At the r2SCAN meta-GGA level, Ta2NiP [Amm2] shows an imaginary dielectric function ε$_2$ (interband only) at 3 eV of 16 and an imaginary dielectric function ε$_2$ (interband only) at 5 eV of 12.